Relaxed structures from a DFT study of interstitial H at the threading screw (c-type) dislocation in AlN (P63mc)

They can include metastable forms and reference structures, such as a clean host or a free molecule. Learned potentials proposed many of the starting structures, and made any amorphous part.

The defect in the dipole's cell (Al336HN336, net moment 1 μB), relaxed in r2SCAN:
673
Lattice="17.0646 -18.8737 2.4891 20.2065 18.8737 -2.4891 0 0 9.9566" pbc="T T T"
N 26.647 11.678 -1.417
N 17.38 11.675 -1.338
N 15.847 14.337 -1.339
N 20.461 11.695 -1.211
N 23.555 11.695 -1.237
N 18.916 14.408 -1.118
N 22.012 14.404 -1.061
Al 14.231 9.892 -1.022
Al 26.672 9.878 -0.869
Al 15.798 7.225 -0.82
Al 17.35 9.887 -0.767
Al 15.798 12.548 -0.836
N 20.461 17.111 -0.82
Al 25.108 7.196 -0.732
Al 20.45 9.891 -0.653
Al 23.558 9.891 -0.687
Al 25.121 12.577 -0.678
Al 18.894 7.194 -0.641
Al 22 7.196 -0.61
Al 18.9 12.588 -0.634
Al 22.009 12.586 -0.58
Al 17.339 4.506 -0.546
Al 20.441 4.501 -0.45
Al 23.551 4.503 -0.495
Al 17.341 15.278 -0.543
Al 20.457 15.28 -0.408
Al 18.889 1.81 -0.215
Al 21.988 1.808 -0.197
N 31.369 1.9 -0.133
N 4.923 4.51 -0.116
Al 23.515 -0.885 0.148
Al 1.821 0.884 0.07
Al 4.909 0.883 0.079
Al 36.002 0.881 0.101
N 7.984 4.618 0.093
Al 14.114 -0.923 0.205
Al 7.946 0.927 0.246
Al 32.916 0.877 0.179
H 30.679 1.216 0.225
N 9.337 2.078 0.173
N 32.849 4.515 0.182
N 27.997 -2.029 0.282
Al 26.563 -0.933 0.354
N 9.599 7.209 0.404
Al 15.767 -3.581 0.5
Al 6.461 3.597 0.475
N 11.155 9.892 0.549
N 11.069 -4.507 0.601
Al 25.077 -3.596 0.559
N 11.16 4.508 0.59
N 29.795 -4.498 0.674
Al 11.063 1.499 0.675
N 29.71 4.473 0.682
Al 12.666 -3.532 0.827
Al 29.726 -1.356 0.759
Al 7.982 6.351 0.807
N 12.709 7.206 0.763
Al 26.606 -6.334 0.907
Al 31.351 3.579 0.895
Al 9.451 3.775 0.881
N 28.189 7.183 0.89
N 14.259 9.899 0.879
Al 28.099 -3.736 0.978
N 12.871 1.964 1.042
N 26.635 9.873 1.031
N 7.982 -4.49 1.053
N 31.517 -1.926 1.08
N 14.278 4.555 1.102
N 15.814 7.212 1.081
N 17.361 9.901 1.132
N 15.81 12.598 1.058
Al 11.133 -6.29 1.179
N 9.567 -1.74 1.218
N 26.603 4.5 1.156
Al 11.118 6.307 1.169
N 25.075 7.193 1.164
N 20.449 9.898 1.247
N 23.54 9.898 1.213
N 25.095 12.594 1.225
Al 9.574 -8.996 1.321
Al 29.744 -6.292 1.272
N 4.906 -4.478 1.341
Al 29.782 6.27 1.28
N 18.896 7.185 1.259
N 21.987 7.189 1.291
Al 12.673 9.001 1.321
N 18.907 12.611 1.265
N 22 12.604 1.319
N 17.355 15.32 1.348
N 28.069 1.781 1.422
N 17.338 4.475 1.353
N 23.525 4.484 1.407
Al 9.568 -3.62 1.508
N 6.436 -1.777 1.521
N 20.431 4.477 1.451
Al 28.224 8.976 1.471
Al 14.224 11.69 1.47
N 20.455 15.306 1.49
Al 8.019 -6.304 1.551
Al 31.326 -3.655 1.612
N 34.419 -1.738 1.59
N 15.761 1.748 1.589
N 25.013 1.784 1.61
Al 12.701 3.683 1.562
Al 14.234 6.346 1.579
Al 15.786 9.008 1.622
N 3.358 -1.77 1.656
N 18.866 1.77 1.685
N 21.96 1.774 1.705
Al 28.18 3.651 1.658
Al 26.65 6.31 1.659
Al 25.101 8.988 1.726
Al 26.655 11.649 1.666
Al 17.34 11.692 1.74
Al 15.769 14.39 1.712
Al 17.329 6.299 1.82
Al 18.891 8.992 1.801
Al 21.996 8.994 1.839
Al 23.554 11.686 1.841
Al 6.473 -3.611 1.911
Al 15.766 3.607 1.923
Al 20.437 6.296 1.924
Al 23.543 6.301 1.879
Al 20.445 11.691 1.865
N 17.297 -0.931 2.002
N 20.418 -0.923 2.002
N 1.809 0.926 1.97
N 4.909 0.93 1.985
N 35.962 0.937 1.996
Al 25.085 3.618 1.998
Al 18.884 14.39 1.957
Al 22.003 14.381 2.016
Al 3.362 -3.6 2.066
N 14.09 -0.978 2.125
N 23.525 -0.927 2.054
N 7.95 0.939 2.11
N 32.764 0.987 2.094
Al 18.873 3.602 2.089
Al 21.979 3.604 2.112
Al 7.889 -0.888 2.218
N 26.59 -0.926 2.22
Al 32.793 -0.929 2.206
Al 10.677 -0.722 2.2
Al 14.128 0.946 2.195
N 18.881 -14.371 2.316
N 18.869 -3.611 2.272
N 21.983 -3.611 2.299
Al 4.9 -0.911 2.326
Al 35.965 -0.905 2.345
Al 29.238 0.599 2.269
Al 17.305 0.909 2.348
Al 26.462 0.903 2.332
Al 20.444 17.071 2.253
N 15.763 -14.365 2.4
N 20.429 -6.293 2.449
N 15.75 -3.619 2.396
Al 1.807 -0.908 2.358
Al 20.412 0.91 2.39
Al 23.493 0.913 2.398
N 10.975 0.995 2.434
N 6.478 3.622 2.38
N 17.323 -11.683 2.504
N 20.432 -11.676 2.48
N 18.877 -8.987 2.52
N 17.319 -6.299 2.496
N 25.095 -3.617 2.463
N 23.526 -11.644 2.604
N 15.769 -9.001 2.629
N 21.983 -8.975 2.558
N 23.543 -6.299 2.553
N 14.208 -11.674 2.681
N 25.099 -8.995 2.742
N 14.208 -6.342 2.692
N 12.638 -3.685 2.732
Al 15.737 -1.769 2.736
Al 18.863 -1.782 2.68
Al 21.971 -1.782 2.708
N 29.682 -1.114 2.691
Al 3.362 1.783 2.661
Al 34.4 1.775 2.743
N 9.555 3.697 2.74
N 8.027 6.328 2.707
Al 20.431 -15.294 2.843
N 26.643 -6.331 2.806
N 28.172 -3.717 2.843
Al 6.441 1.786 2.767
N 31.292 3.681 2.782
Al 17.333 -15.291 2.853
N 12.643 -8.997 2.883
Al 20.426 -4.477 2.928
Al 25.063 -1.782 2.851
Al 14.238 -15.287 3.011
Al 18.884 -12.594 3.023
N 11.077 -11.689 2.991
Al 17.326 -4.479 2.975
Al 23.527 -4.482 3.025
Al 9.495 1.852 3.041
Al 4.914 4.487 2.96
Al 15.785 -12.591 3.121
Al 21.975 -12.585 3.076
Al 17.338 -9.896 3.141
Al 20.43 -9.885 3.108
Al 18.882 -7.183 3.076
Al 21.975 -7.175 3.109
N 11.085 -6.307 3.08
N 11.159 6.281 3.07
Al 23.515 -9.869 3.228
N 9.535 -8.996 3.219
Al 15.792 -7.205 3.195
N 29.779 -6.287 3.173
Al 14.242 -4.541 3.18
Al 28.136 -1.894 3.203
Al 7.98 4.525 3.225
Al 32.902 4.53 3.237
N 29.738 6.296 3.182
N 12.71 8.976 3.221
Al 14.235 -9.89 3.32
Al 25.067 -7.2 3.293
Al 26.594 -4.531 3.317
Al 12.727 -1.962 3.321
Al 31.335 1.937 3.326
Al 12.683 -12.58 3.366
N 9.427 -3.728 3.378
N 28.193 8.985 3.372
N 14.266 11.677 3.368
Al 26.633 -9.875 3.48
Al 12.68 -7.206 3.477
N 7.959 -6.334 3.451
N 31.307 -3.546 3.506
N 12.669 3.523 3.46
N 28.066 3.755 3.509
N 14.249 6.274 3.474
Al 9.567 7.197 3.475
N 15.809 8.979 3.52
Al 11.124 -9.903 3.621
Al 28.185 -7.187 3.593
N 26.601 6.339 3.559
N 25.079 8.999 3.626
Al 11.124 9.892 3.63
N 17.371 11.681 3.635
N 26.638 11.667 3.567
N 15.845 14.379 3.596
Al 11.102 -4.518 3.666
Al 11.075 4.5 3.688
N 17.346 6.27 3.718
N 18.906 8.978 3.7
N 21.995 8.987 3.74
N 23.55 11.7 3.741
Al 9.569 -7.214 3.837
Al 29.711 -4.503 3.77
N 6.432 -3.578 3.821
N 10.966 -1.376 3.799
N 29.582 1.369 3.826
N 15.782 3.563 3.813
Al 29.749 4.515 3.769
N 20.44 6.276 3.823
N 23.528 6.285 3.78
N 20.459 11.693 3.766
N 25.062 3.589 3.906
Al 12.663 7.195 3.853
N 18.917 14.4 3.859
N 22.015 14.405 3.917
N 3.344 -3.572 3.965
N 18.879 3.574 3.987
N 21.973 3.577 4.011
Al 28.217 7.2 3.96
Al 14.227 9.888 3.958
N 7.909 -0.87 4.065
N 32.778 -0.842 4.11
N 14.12 0.864 4.11
Al 26.663 9.875 4.113
Al 15.793 12.575 4.121
Al 7.97 -4.598 4.169
Al 9.29 -2.059 4.202
Al 31.07 -1.746 4.207
N 4.887 -0.877 4.226
N 35.955 -0.871 4.238
N 17.302 0.876 4.241
N 26.515 0.881 4.172
Al 14.194 4.489 4.156
Al 15.774 7.194 4.158
Al 25.084 7.224 4.249
Al 17.339 9.885 4.207
N 20.478 17.106 4.154
N 1.799 -0.877 4.257
N 20.414 0.881 4.288
N 23.499 0.882 4.296
Al 12.452 1.765 4.266
Al 27.917 2.053 4.279
Al 26.597 4.603 4.277
Al 18.881 7.191 4.335
Al 20.444 9.891 4.324
Al 23.549 9.9 4.292
Al 18.898 12.583 4.343
Al 25.12 12.581 4.301
Al 4.904 -4.504 4.419
Al 17.308 4.496 4.429
Al 21.987 7.199 4.369
Al 22.007 12.588 4.398
Al 17.349 15.267 4.432
Al 20.424 4.501 4.528
Al 23.527 4.509 4.484
N 15.803 -1.825 4.632
N 18.89 -1.81 4.579
N 22.001 -1.809 4.609
Al 34.347 -1.792 4.62
N 3.392 1.811 4.56
Al 15.701 1.803 4.608
N 34.47 1.835 4.633
Al 20.461 15.277 4.567
N 20.434 -15.261 4.743
Al 3.351 -1.808 4.74
Al 6.437 -1.81 4.658
N 6.527 1.809 4.668
Al 25.044 1.819 4.746
N 17.322 -15.256 4.753
N 20.442 -4.496 4.829
N 25.13 -1.81 4.751
Al 18.852 1.809 4.756
Al 21.96 1.812 4.789
N 14.204 -15.247 4.904
N 18.883 -12.575 4.923
N 17.332 -4.507 4.874
N 23.562 -4.499 4.928
N 9.709 1.857 4.899
N 4.947 4.5 4.862
N 15.768 -12.571 5.02
N 21.99 -12.569 4.977
N 17.333 -9.894 5.04
N 20.439 -9.881 5.009
N 18.886 -7.193 4.976
N 21.996 -7.185 5.01
Al 1.833 0.886 5.047
N 23.544 -9.874 5.127
N 15.79 -7.228 5.093
N 14.267 -4.617 5.075
N 28.276 -1.873 5.061
Al 17.344 -0.883 5.075
Al 20.438 -0.883 5.08
Al 23.548 -0.88 5.135
Al 4.944 0.88 5.068
Al 36.011 0.888 5.064
N 8.063 4.516 5.115
N 32.919 4.622 5.128
Al 17.323 -17.087 5.154
N 14.214 -9.878 5.218
N 25.107 -7.204 5.191
N 26.672 -4.528 5.209
N 12.912 -2.078 5.155
Al 14.303 -0.927 5.231
Al 8.137 0.922 5.174
Al 32.968 0.929 5.219
N 31.572 2.084 5.154
N 12.657 -12.541 5.257
Al 26.722 -0.923 5.289
Al 18.883 -14.393 5.395
N 26.668 -9.886 5.379
N 12.651 -7.21 5.379
Al 18.888 -3.578 5.351
Al 21.992 -3.578 5.377
N 9.613 7.197 5.373
Al 15.782 -14.392 5.481
N 11.093 -9.893 5.521
N 28.233 -7.201 5.493
Al 20.436 -6.275 5.528
Al 15.792 -3.596 5.462
Al 6.485 3.58 5.469
N 11.158 9.886 5.529
Al 17.339 -11.695 5.583
Al 20.432 -11.685 5.558
Al 18.887 -8.984 5.597
Al 21.98 -8.974 5.639
Al 17.342 -6.286 5.571
Al 23.538 -6.278 5.634
N 11.09 -4.508 5.566
Al 25.097 -3.581 5.552
N 11.181 4.503 5.581
Al 23.517 -11.669 5.693
Al 15.8 -9.003 5.709
N 9.54 -7.206 5.738
N 29.802 -4.508 5.665
Al 11.184 -1.502 5.652
Al 29.849 1.465 5.66
N 29.736 4.505 5.663
N 12.706 7.193 5.749
Al 14.241 -11.676 5.755
Al 25.082 -8.986 5.822
Al 14.269 -6.351 5.785
Al 9.584 3.528 5.803
Al 8.022 6.296 5.778
Al 26.637 -6.297 5.882
Al 12.8 -3.775 5.862
Al 28.194 -3.551 5.909
Al 31.451 3.769 5.9
N 28.189 7.202 5.863
N 14.262 9.883 5.857
Al 12.681 -8.999 5.961
N 9.376 -1.965 6.014
N 14.265 4.486 6.038
N 26.646 9.897 6.013
N 15.849 12.543 6.022
Al 11.128 -11.685 6.076
Al 11.131 -6.306 6.144
N 7.969 -4.555 6.073
N 28.035 1.941 6.098
N 15.808 7.189 6.053
N 25.077 7.21 6.15
N 17.369 9.876 6.106
N 31.347 -1.763 6.185
N 12.681 1.735 6.206
N 26.608 4.549 6.181
Al 11.116 6.287 6.16
N 18.9 7.178 6.236
N 20.454 9.893 6.226
N 23.544 9.905 6.192
N 18.92 12.597 6.245
N 25.108 12.606 6.2
Al 9.576 -8.997 6.296
Al 29.739 -6.284 6.265
N 4.906 -4.471 6.319
N 17.34 4.477 6.331
Al 29.78 6.295 6.257
N 21.991 7.187 6.27
Al 12.675 8.99 6.299
N 22.01 12.604 6.298
N 17.39 15.3 6.343
N 20.439 4.474 6.429
N 23.534 4.477 6.385
Al 14.239 11.674 6.438
Al 9.546 -3.684 6.536
Al 31.321 -3.619 6.527
N 34.459 -1.772 6.525
N 15.811 1.776 6.512
Al 12.68 3.618 6.493
Al 14.228 6.301 6.533
Al 28.23 8.992 6.45
N 20.477 15.304 6.467
Al 8.013 -6.344 6.553
N 3.376 -1.767 6.641
N 6.484 -1.748 6.554
N 25.103 1.758 6.641
Al 28.183 3.653 6.624
Al 15.787 8.99 6.594
Al 26.679 11.684 6.644
N 18.888 1.772 6.657
N 21.99 1.772 6.689
Al 26.656 6.341 6.657
Al 25.108 9.005 6.708
Al 17.363 11.657 6.718
Al 15.849 14.288 6.715
Al 17.332 6.297 6.797
Al 18.898 8.981 6.779
Al 22.003 8.993 6.818
Al 20.459 11.685 6.845
Al 23.567 11.692 6.819
Al 6.479 -3.606 6.89
N 1.842 0.926 6.947
Al 15.773 3.611 6.9
Al 20.442 6.293 6.902
Al 23.55 6.299 6.856
Al 18.918 14.374 6.938
Al 3.368 -3.598 7.047
N 17.342 -0.93 6.981
N 20.445 -0.923 6.981
N 23.564 -0.929 7.031
N 4.956 0.931 6.963
N 36.027 0.934 6.967
Al 25.102 3.611 6.977
Al 22.023 14.38 6.995
N 17.348 -17.056 7.051
N 14.298 -0.942 7.097
Al 30.159 -0.812 7.138
N 33.015 0.945 7.084
N 8.161 0.976 7.094
Al 18.881 3.603 7.063
Al 21.991 3.602 7.093
N 26.756 -0.956 7.206
Al 8.117 -0.946 7.164
Al 32.98 -0.891 7.195
Al 11.576 0.711 7.187
Al 14.36 0.885 7.207
Al 26.74 0.952 7.25
Al 20.485 17.068 7.235
N 18.893 -14.372 7.295
N 18.885 -3.611 7.252
N 21.997 -3.611 7.277
Al 1.826 -0.908 7.335
Al 4.939 -0.909 7.309
Al 35.999 -0.907 7.312
Al 17.346 0.912 7.323
N 15.781 -14.36 7.379
N 20.438 -6.296 7.428
N 15.774 -3.622 7.368
N 25.115 -3.612 7.448
N 11.269 -1.006 7.418
Al 20.437 0.911 7.367
Al 23.548 0.91 7.371
N 30.039 0.913 7.354
N 6.5 3.618 7.365
N 17.333 -11.68 7.483
N 20.444 -11.681 7.459
N 18.884 -8.988 7.498
N 21.993 -8.984 7.538
N 17.329 -6.301 7.472
N 23.552 -6.298 7.533
N 23.551 -11.675 7.589
N 15.779 -8.99 7.609
Al 3.393 1.783 7.635
N 14.229 -11.641 7.655
N 25.106 -9 7.719
N 14.225 -6.328 7.686
N 12.695 -3.701 7.721
Al 18.891 -1.781 7.662
Al 21.997 -1.781 7.684
Al 6.515 1.769 7.702
Al 34.512 1.793 7.743
N 9.613 3.681 7.708
N 8.04 6.338 7.67
Al 17.344 -15.291 7.832
Al 20.446 -15.295 7.82
N 26.659 -6.336 7.774
N 28.223 -3.685 7.81
Al 15.81 -1.786 7.757
Al 25.125 -1.763 7.792
N 31.356 3.679 7.762
N 12.648 -8.985 7.862
Al 17.34 -4.484 7.95
Al 20.438 -4.478 7.907
Al 31.47 1.814 7.922
Al 4.926 4.48 7.941
Al 14.246 -15.274 7.972
Al 18.891 -12.594 8.002
N 11.089 -11.667 7.98
N 11.09 -6.282 8.046
Al 23.54 -4.477 8.005
Al 12.755 -1.855 8.026
Al 15.792 -12.583 8.095
Al 21.987 -12.594 8.057
Al 17.343 -9.893 8.12
Al 20.436 -9.888 8.087
Al 18.889 -7.184 8.054
Al 21.984 -7.179 8.087
N 11.163 6.303 8.061
Al 23.528 -9.887 8.204
N 9.54 -8.974 8.198
Al 15.803 -7.199 8.182
N 29.785 -6.298 8.165
Al 14.272 -4.525 8.207
Al 8.009 4.539 8.154
Al 32.928 4.517 8.243
N 29.736 6.256 8.158
N 12.713 8.988 8.198
Al 14.245 -9.87 8.301
Al 25.077 -7.202 8.264
Al 26.624 -4.535 8.254
Al 9.525 1.96 8.296
N 14.271 11.676 8.339
Al 12.716 -12.525 8.354
N 8 -6.275 8.448
N 31.461 -3.724 8.408
N 9.58 -3.527 8.433
Al 28.156 -1.957 8.397
N 12.822 3.724 8.362
N 14.289 6.33 8.434
N 28.197 8.971 8.351
Al 26.637 -9.886 8.456
Al 12.684 -7.194 8.451
N 28.184 3.499 8.545
Al 9.568 7.201 8.458
N 15.821 8.997 8.495
Al 11.127 -9.884 8.603
Al 28.191 -7.191 8.576
Al 11.147 4.516 8.647
N 26.641 6.279 8.552
N 25.094 8.984 8.605
Al 11.123 9.89 8.607
Al 11.175 -4.501 8.664
Al 29.78 -4.498 8.729
Al 29.811 4.461 8.739
N 17.359 6.279 8.7
N 18.914 8.977 8.68
N 22.002 8.985 8.718
Al 9.586 -7.192 8.828
N 6.465 -3.563 8.781
N 29.915 -1.404 8.786
N 11.284 1.367 8.782
N 15.814 3.576 8.81
N 20.451 6.275 8.802
N 23.542 6.276 8.755
Al 12.68 7.21 8.819
N 3.366 -3.572 8.946
N 25.082 3.571 8.871
Al 28.232 7.182 8.949
N 18.9 3.574 8.963
N 21.991 3.575 8.992
Al 8.052 -4.489 9.127
N 8.128 -0.866 9.078
N 32.986 -0.858 9.059
N 14.34 0.866 9.054
Al 31.579 -2.044 9.219
Al 9.796 -1.765 9.233
N 1.832 -0.878 9.234
N 4.946 -0.876 9.202
N 36.014 -0.871 9.214
N 17.359 0.877 9.221
N 26.656 0.856 9.183
Al 12.958 2.056 9.186
Al 26.663 4.503 9.229
Al 14.276 4.596 9.155
N 20.439 0.879 9.265
N 23.533 0.872 9.264
Al 4.936 -4.492 9.394
N 3.368 1.814 9.534
Al 28.157 1.825 9.498
Al 6.546 -1.803 9.574
N 18.862 -1.809 9.562
N 21.976 -1.812 9.583
Al 34.463 -1.811 9.648
N 6.45 1.826 9.598
N 34.439 1.827 9.645
N 17.339 -15.255 9.733
N 20.448 -15.26 9.72
Al 3.392 -1.806 9.71
N 15.725 -1.81 9.659
N 25.067 -1.825 9.691
Al 15.809 1.809 9.65
Al 25.097 1.809 9.667
N 20.427 -4.497 9.807
N 14.232 -15.243 9.876
N 18.886 -12.572 9.902
N 17.307 -4.499 9.853
N 23.542 -4.507 9.905
N 12.545 -1.86 9.883
N 15.773 -12.563 9.996
N 21.995 -12.574 9.957
N 17.326 -9.883 10.02
N 20.435 -9.881 9.987
N 18.875 -7.189 9.956
N 21.986 -7.188 9.987
Al 17.362 -17.087 10.133
N 23.539 -9.879 10.101
N 15.765 -7.198 10.079
N 14.188 -4.519 10.098
Al 17.307 -0.881 10.064
Al 20.42 -0.884 10.058
N 14.21 -9.873 10.2
N 25.089 -7.223 10.163
N 26.619 -4.595 10.152
N 12.669 -12.549 10.253
N 12.636 -7.202 10.349
Al 18.872 -3.577 10.329
Al 18.895 -14.39 10.373
N 26.666 -9.885 10.358
Al 21.977 -3.58 10.355
Al 15.798 -14.382 10.453
Al 20.435 -11.686 10.536
N 11.09 -9.897 10.501
N 28.224 -7.202 10.478
Al 20.428 -6.275 10.506
Al 17.341 -11.687 10.561
Al 18.884 -8.981 10.576
Al 21.976 -8.975 10.614
Al 17.33 -6.278 10.554
Al 23.527 -6.284 10.608
Al 14.247 -11.672 10.741
Al 23.522 -11.671 10.662
Al 15.789 -8.986 10.689
N 9.543 -7.2 10.725
Al 25.073 -8.996 10.799
Al 14.228 -6.298 10.758
Al 12.677 -8.992 10.939
Al 11.126 -11.696 11.05
N 17.333 -17.057 12.034
